First-principles data

r2SCAN meta-GGA gives a free-standing [0001] NW (diameter 0.44 nm) of Pt$_2$Al$_3$ [P$\bar{3}$m1] (Al$_3$Pt$_2$ per period, 5 atoms in total) a N$_{broken}$/N$_{bulk}$ for bonds no longer than 3.09 Å in the ideal cut of 57 % and a ratio of undercoordinated to total atoms N$_{uc}$/N$_{tot}$ for the ideal bulk truncation of 100 %.
transition-state theory with Eckart tunneling on r2SCAN-D4//ωB97X-D3(BJ) predicts that the gas-phase reaction Ni(dmap)2 + CH$_3$ → Ni(CH$_3$N(CH$_3$)CHCH(CH$_3$)O)(dmap) + CH$_4$ (dmap: 1-dimethylamino-2-propoxide) (remark: not checked against measurements) has a log₁₀[k$_∞$(100 °C)/(cm³ molec⁻¹ s⁻¹)] of -16.0, a log₁₀[k$_∞$(200 °C)/(cm³ molec⁻¹ s⁻¹)] of -15.5, a log₁₀[k$_∞$(300 °C)/(cm³ molec⁻¹ s⁻¹)] of -15.1 and a log₁₀[k$_∞$(400 °C)/(cm³ molec⁻¹ s⁻¹)] of -14.7.
rev-vdW-DF2 predicts that the sublimation Ti2(C5Me5)2F6(s) → Ti2(C5Me5)2F6(g) (crystal of discrete molecules packed in P21/c, 6 f.u. in the primitive cell) (remark: this method missed its lab check on differences between like compounds; this functional's sublimation energies depend on the pseudopotentials) has a static-lattice sublimation energy of 146.4 kJ mol⁻¹, a heat of sublimation at 298 K (approximated as static energy − 2RT) of 141.4 kJ mol⁻¹, an intermolecular cohesive energy (molecules fixed in their crystal conformation) of 152.1 kJ mol⁻¹ and a conformational energy change from the in-crystal to the relaxed gas-phase geometry of -5.7 kJ mol⁻¹.
RPBE on rescaled PBEsol geometries predicts that a tungsten(322) slab [Im$\bar{3}$m] (non-reconstructed, misoriented from the (211) plane) (remark: not checked against measurements) has a work function Φ of 4.0 eV. When W (Im-3m) is measured, the work function is 4.52 eV (bare metal).
r2SCAN meta-GGA predicts that an iron interstitial in molybdenum disilicide [I4/mmm] has a net Bader charge of iron of -1.89 e, an atomic magnetic moment of iron of 1.37 μ_B, a V$_{rel}$ of 18.6 Å³, a closest Fe-Si contact of 2.07 Å and a closest Fe-Mo contact of 2.59 Å.
DFT (PBEsol) gives ZrO$_2$:Al (12.5 cat%) in the monoclinic P21/c phase with compensating V_O on 3.12% of sites (epitaxially strained to the (001) plane of the polar phase at -2% biaxial strain, in its own lowest-energy orientation, single Zr$_{28}$Al$_4$O$_{62}$ SQS) (remark: not checked against measurements) a calculated band gap E$_g$ (counting any defect levels) of 3.6 eV.
r2SCAN+rVV10 on rescaled r2SCAN geometries predicts that B trapped at a vacancy of Nb in NbAl3 [I4/mmm] (B next to 4 Al and 1 Nb, including the vacancy's formation, B taken from B2H6 with release of H2, removed Nb referred to the pure element) (remark: not checked against measurements; a site further from the vacancy may bind it more) has a heat of solution without zero-point correction of 4.76 eV and a zero-point-corrected dissolution energy (zero-point term from r²SCAN) of 4.41 eV.
HSE06 hybrid DFT predicts that a molybdenum-for-gallium substitution in β-gallia (charge +2, spin 1/2, on the Ga site with 6 O at a mean 2.00 Å, about Cs symmetry, nucleus: Ga with 4 O at 1.81 to 1.94 Å, 3.38 Å from the atom with the most spin) (remark: the isotropic part lacks core polarization) has an isotropic hf interaction constant a of ⁶⁹Ga of 6.05 MHz and an axial hyperfine coupling constant b of ⁶⁹Ga (with A∥ = a + 2b) of 0.43 MHz.
ωB97M-V/C-PCM//B3LYP-D4 predicts that Si–O bond rupture in Si(OH)F$_2$-OH on reaction with HF in aqueous medium (plus 3 explicit H2O, etchant conc. 1 M, proceeding associatively) (remark: this method missed its lab check; in ωB97M-V/SMD it lies below a neighboring minimum, so is no barrier from that side) has a G(TS2) − G(separated reactants) for H transfer at 25 °C of 19.1 kJ mol⁻¹.
r2SCAN-D4/SMD//B3LYP-D4 gives the aqueous reaction H2O + GeF2(OH)(OSiH3) → SiH3(OH) + GeF2(OH)2 (undissociated molecules at 1 mol/L in pure water, no explicit solvent) (remark: checked against only a few measurements) a free energy of reaction ΔG$_r$ (T = 25 °C) of -8.3 kJ mol⁻¹.
r2SCAN meta-GGA gives InGaZnO4 (R3m) with Tl on 6.25% of the Zn sites (7.7×10²⁰ cm⁻³) (crystal with Ga and Zn in separate layers, periodic array of neutral dopants, at the undoped r2SCAN lattice, no spin-orbit coupling) (remark: the same calculation in HSE06 missed its lab check; the Fermi level is uncertain) a Fermi level position above the VBM of 2.485 eV and a doping-induced increase in optical bandgap of 0.745 eV.
RPBE at r2SCAN's lattice predicts that Be on Ga's site next to S on As's site in CuAu-I ordered InGaAs2 [P-4m2] (In and Ga in alternate (001) planes (the real alloy is mostly random), charge 0, Cs symmetry, local vibrational mode: the 2nd highest of 3) has a harmonic vibrational frequency (64-site supercell, single k-point) of 459 cm^-1.
rev-vdW-DF2 gives SiCl adsorbed on Si-terminated NbSi2(10-12) precovered with 3.9 N per nm² (1.53 nm² cell) (remark: this method missed its lab check on clean surfaces; the surface itself rearranges; the layer has a lower arrangement that the search missed; the search may have missed a lower arrangement of the layer) a formation energy relative to SiH$_4$(g), HCl(g) and H$_2$(g) of -1.45 eV and a coverage-induced change in adsorption energy from the clean surface (positive if weaker) of 0.22 eV.
rev-vdW-DF2 predicts that an ordered monolayer of C6H6O (R-OH → RO* + ½ H2, R = phenyl) on clean Ru(0001) (3.17 molecules/nm², 1 per cell) (remark: this kind of calculation missed its lab check; such changes were mostly too negative; a ring has leant over, and binds through its carbons) has a ΔΦ of -1.43 eV.
DFT (PBEsol) gives layered hexagonal Al$_{0.67}$Sc$_{0.33}$N co-doped with 2.08 cat% Ca and 2.08 cat% Ti, held flat (σ = 0, single SQS configuration, Al$_{30}$Sc$_{16}$TiCaN$_{48}$) (remark: not checked against measurements) an a-axis lattice constant of 3.453 Å and a lattice constant c of 4.281 Å.
r2SCAN+rVV10 gives Ti diffusion along the coincidence interface of Ru(0001) with two sheets of graphene (supercell with 13:16 surface unit cells, rotation angle 13.9°, in-plane strains in graphene of -1% and -1%) (remark: the same calculation in r2SCAN missed its lab check; an idealized interface) a Ti–V pair migration energy along [2$\bar{1}$$\bar{1}$0] (Ru sites) of 2.15 eV and a Ti–V pair migration energy along [01$\bar{1}$0] (Ru sites) of 2.15 eV.
r2SCAN+rVV10 predicts that wurtzite ZnO:Y with 12.5% cation-site substitution and 6.25% of cation sites vacant for charge compensation (σ = 0, single SQS configuration, Zn$_{39}$Y$_6$O$_{48}$) has a mean Bader charge on Zn atoms of 1.28 e, a mean Bader charge on Y atoms of 2.19 e and a mean Bader charge on O atoms of -1.31 e.
r2SCAN+rVV10 predicts that polar orthorhombic (Pca21) ZrO2 with uncompensated vacancies on 1.56% of the O sites (clamped to the polar phase's (001) plane at 0% biaxial strain, in its own lowest orientation, Zr32O63 cell) has a cell volume divided by the number of cation sites of 33.84 Å³ and an average in-plane stress (positive = tensile, negative = compressive) of 0.0 GPa.
HSE06 hybrid DFT gives a beryllium-for-aluminum substitution in GaAlSb$_2$ [P$\bar{4}$m2] (alloy with ordered site occupancies) (remark: not checked against measurements) a highest stable charge state of 0.00 e and a minimum stable charge q$_{min}$ of -1 e.
PW6B95-D3(BJ)//ωB97X-D3(BJ) gives the product complex for the gas-phase ligand-exchange reaction InCl$_3$ + BBr$_3$ → InBrCl$_2$ + BBr$_2$Cl (multiplicity = 1) (remark: not checked against measurements) an enthalpy change from the free reactants at 298 K of -60.0 kJ mol⁻¹.
DFT-LDA gives Mg/Ti co-substituted wurtzite GaN with cation-site fractions of 8.33% Mg and 8.33% Ti (uniform switching path through layered-hexagonal, (0001) film, ε$_{biax}$ = +2%, one quasirandom Ga$_{40}$Mg$_4$Ti$_4$N$_{48}$ cell) (remark: the same calculation in r2SCAN+rVV10 missed its lab check; real films switch at far lower fields) a homogeneous-switching coercive field from the path's steepest slope, forward of 28.2 MV/cm and an E$_c$,int from the path's maximum slope, backward direction of 27.2 MV/cm.
rev-vdW-DF2 predicts that Zn_Si in TiSi(210) (Si/Ti-terminated, site depth 3.4 Å) (b < c < a setting) (remark: this method missed its lab check on pure metals) has a Zn_Si defect formation energy with chemical potentials from solid Zn and solid Si of 1.27 eV and an E$_{segr}$ from a like site at 5.0 Å depth to this site (negative if exothermic) of 0.09 eV.
LAK on r2SCAN geometries predicts that an O atom (bonded to 4 In at 2.17 to 2.53 Å) in amorphous In-Ga oxide (In:Ga = 3:1) (defect-free, quenched sample 6) (remark: such values missed their lab check; a learned potential made the glass) has an oxygen-17 quadrupolar coupling C_Q of 3.22 MHz.
HSE06 on r2SCAN geometries predicts that an O atom (bonded to 3 In and 1 Ga; to 3 In without the defect; 3.60 Å from the defect) at an O vacancy holding one H (charge -1; as H on metal; the missing O was bonded to 2 In and 1 Ga; nearest metals Ga at 1.6 Å, In at 1.9 Å, In at 2.4 Å, In at 3.1 Å and Ga at 3.1 Å) in amorphous In-Ga oxide (In:Ga = 2:1) (remark: such values missed their lab check; a learned potential made the glass; metals trap two of the electrons, and in HSE06 such forms are almost never as stable as charge +1) has an oxygen-17 quadrupolar coupling C_Q of 2.50 MHz.
ωB97X-D3(BJ) gives the transition state of the gas-phase protolysis AlF3 + CH3C(O)OH → Al(CH3C(O)O)F2 + HF (singlet path) an absolute value of the imaginary frequency of 236 cm^-1 and a sum of Hirshfeld atomic charges Σq over the fragment from reactant 1 of -0.09 e.
r2SCAN meta-GGA predicts that an O atom (bonded to 1 In and 3 Zn; 3.28 Å from the defect) at an O vacancy holding one H (charge -1; as H on metal; the missing O was bonded to 1 In and 3 Zn; nearest metals Zn at 1.7 Å, Zn at 1.9 Å, In at 2.1 Å, Zn at 2.6 Å and Zn at 2.9 Å) in amorphous In-Zn oxide (In:Zn = 1:5) (remark: not checked against measurements; a learned potential made the glass; it may ionize in a larger cell; metals trap two of the electrons, and in HSE06 such forms are almost never as stable as charge +1; without the cell's charged background, about 0.2 eV higher per unit of positive charge; with the core hole its sign may differ) has an initial-state contribution to the O 1s binding energy shift from the average over O atoms in the defect-free film of -0.13 eV and an initial-state O 1s core-level binding energy shift relative to the same atom in the defect-free structure of -0.12 eV.
RPBE//rev-vdW-DF2 predicts that atomic O adsorbed on Al/Ir-terminated IrAl(110) precovered with 11.7 Al per nm² (1.02 nm² cell) (remark: the same calculation in rev-vdW-DF2 missed its lab check on clean surfaces) has a ΔE$_f$ [H$_2$O(g)/H$_2$(g) reference] of -1.61 eV and a coverage-induced change in adsorption energy from the clean surface (positive if weaker) of -1.70 eV.
PBEsol on r2SCAN geometries gives a sodium-for-tantalum substitution in tantalum mononitride [P$\bar{6}$2m] (energetically preferred site among the inequivalent ones) (remark: not checked against measurements; may not be converged with the cell's size) a Na impurity formation energy, referenced to bulk Na and bulk Ta of 2.25 eV.
rev-vdW-DF2 predicts that substitutional Zn at the Si site 1.6 Å below the Ni/Si-terminated NiSi(010) surface (lattice parameters b < a < c) (remark: this method missed its lab check on pure metals) has a Zn_Si defect formation energy with chemical potentials from solid Zn and solid Si of 0.86 eV and an E$_{segr}$ from a like site at 5.0 Å depth to this site (negative if exothermic) of 0.16 eV.
CCSD(T)//ωB97X-D3(BJ) gives the gas-phase dissociation ZnEt(iPr) → ZnEt + iPr (remark: not checked against measurements) a BDE at 0 K of 2.76 eV.
HSE06 hybrid DFT predicts that a tungsten-for-silicon substitution in sinoite (disilicon dinitride oxide) (remark: spin-orbit coupling matters here, and is left out; less sure for a partly filled d or f shell; the host's gap may be too narrow) has a triple acceptor level (3−/2−) above E$_v$ of 5.51 eV and a triple acceptor level (3−/2−) below E$_c$ of 1.08 eV.
r2SCAN meta-GGA predicts that an O atom (bonded to 2 In and 1 Ga; to 2 In, 1 Ga and 1 Zn without the defect; 2.75 Å from the defect) at interstitial H (charge +1; as a hydroxyl; nearest metals Zn at 2.6 Å, In at 2.6 Å, In at 2.7 Å, Zn at 2.9 Å and Ga at 3.2 Å) in amorphous phase of InGaZnO$_4$ (270 K/ps quench) (remark: such values missed their lab check; a learned potential made the glass; includes a lasting rearrangement of the glass) has an oxygen-17 quadrupolar coupling C_Q of 4.98 MHz and an EFG asymmetry parameter η of 0.28.